Computed values

We ran HSE06 on C on O's site next to Ta on Hf's site in monoclinic HfO2 [P21/c] (charge -2, spin 1/2, on the O site with 4 Hf at a mean 2.20 Å, about C1 symmetry, nucleus: Hf with 7 O at 2.05 to 2.26 Å, 3.43 Å from the atom with the most spin) (remark: hardly checked against measurements for such a metal; the isotropic part lacks core polarization) and found that its isotropic ¹⁷⁷Hf hyperfine coupling a is 14.0 MHz and its axial ¹⁷⁷Hf hyperfine coupling b (A∥ = a + 2b) is 0.26 MHz.